crystal, case, functional, remark, result
surface obtained by adding 16.7 S atoms per nm² to bare Cu(110), "recoil ejection of S from the surface, 0.72 nm² slab at 0 K, outermost S launched along the outward normal, 4 bonds to substrate Cu", RPBE on r2SCAN geometries, the same calculation in r2SCAN missed its lab check on differences between elements' cohesive energies, frozen-atom removal energy (to take neutral S far away with every atom frozen) 4.25 eV
"amorphous Al2O3 bearing F, in a rearranged configuration", "recoil ejection of AlF from the surface, whole AlF group kicked along the outward surface normal, 3 Al–O bonds to the surface, group's Al atom 1.40 Å below the topmost atom, 1.11 nm² cell, 0 K", RPBE on r2SCAN geometries, not checked against measurements; a learned potential made the glass, frozen-atom removal energy (to take neutral AlF far away with every atom frozen) 9.38 eV
dimerized Si(100) (2×1) with a single F chemisorbed on every dimer atom, "recoil ejection of SiF from the surface, whole-group recoil of SiF (3 Si-Si bonds to the surface, Si depth 1.51 Å below the highest atom), polar angle 50° from the outward normal, random unblocked azimuth, 1.18 nm² cell, 0 K", r²SCAN, this method missed its lab check on differences between elements' cohesive energies, frozen-atom removal energy (to take neutral SiF far away with every atom frozen) 6.23 eV
surface obtained by adding 7.3 H atoms per nm² to bare Al(111), "recoil ejection of AlH from the surface, outward normal recoil direction for the entire AlH unit, held by 2 Al-Al and 3 Al-H bonds to the surface, Al 1.58 Å below the uppermost atom, 0.83 nm² slab at 0 K", r²SCAN, this method missed its lab check on differences between elements' cohesive energies, frozen-atom removal energy (to take neutral AlH far away with every atom frozen) 4.77 eV
"GaN(10-10), with one F on each top Ga and one H on each top N", "recoil ejection of F from the surface, kick along the outward normal to the F atom, which has 1 F-Ga bond to the surface and is outermost, 0.99 nm² cell at 0 K", r²SCAN, not checked against measurements, frozen-atom removal energy (to take neutral F far away with every atom frozen) 5.72 eV
"Si0.5Ge0.5(100)-(2×1), with one H on each dimer atom, then modified (added HF: 4.9 per nm²)", "recoil ejection of H from the surface, kick along the outward normal to the H atom, which has 1 H-Ge bond to the surface and lies 0.91 Å below the highest atom, 1.22 nm² cell at 0 K", r²SCAN, not checked against measurements, frozen-atom removal energy (to take neutral H far away with every atom frozen) 3.42 eV
"monoclinic HfO2(001), bare and reconstructed", "recoil ejection of Hf from the surface, θ = 50° from the outward normal, φ random over open azimuths, Hf with 5 Hf-O surface bonds sitting 0.92 Å beneath the highest atom, 1.06 nm² cell, T = 0 K", r²SCAN, not checked against measurements, frozen-atom removal energy (to take neutral Hf far away with every atom frozen) 23.26 eV
bare TiN(100) modified by 3:1 Cl-for-N replacement (2.8/nm²), "recoil ejection of N from the surface, N bonded to 4 Ti atoms of the slab and 2.65 Å lower than the highest atom, initial velocity along the outward normal, 0.71 nm² supercell, T = 0 K", RPBE on r2SCAN geometries, not checked against measurements, frozen-atom removal energy (to take neutral N far away with every atom frozen) 7.72 eV
β-Si3N4(0001) slab carrying 6.0 OH and 6.0 NH per square nanometer, "recoil ejection of H from the surface, PKA: H with 1 H–N bond to the surface, depth from topmost atom: 0.69 Å, direction: outward normal, cell: 1.50 nm², temperature: 0 K", PBEsol on r2SCAN geometries, not checked against measurements, frozen-atom removal energy (to take neutral H far away with every atom frozen) 5.01 eV
bare buckled-dimer Ge(100)-p(2×2) + O (3.1 nm⁻²), "recoil ejection of O from the surface, O bonded to 2 Ge atoms of the slab and 0.13 Å lower than the highest atom, initial velocity along the outward normal, 1.28 nm² supercell, T = 0 K", r²SCAN, this method missed its lab check on differences between elements' cohesive energies, frozen-atom removal energy (to take neutral O far away with every atom frozen) 6.87 eV
"SiO2 α-cristobalite (101) with 4.9 Q3 silanols per nm², subsequently modified by adding 3.7 HCl per nm²", "recoil ejection of H from the surface, kick along the outward normal to the H atom and not to its ligands, which has 1 H-Cl bond to the surface or its ligands and lies 0.40 Å below the highest atom, 1.63 nm² cell at 0 K", PBEsol on r2SCAN geometries, not checked against measurements, frozen-atom removal energy (to take neutral H far away with every atom frozen) 4.58 eV
surface obtained by adding 7.2 Cl atoms per nm² to bare Mo(110), "recoil ejection of Cl from the surface, 0.84 nm² slab at 0 K, outermost Cl launched along the outward normal, 3 bonds to substrate Mo", RPBE on r2SCAN geometries, the same calculation in r2SCAN missed its lab check on differences between elements' cohesive energies, frozen-atom removal energy (to take neutral Cl far away with every atom frozen) 3.62 eV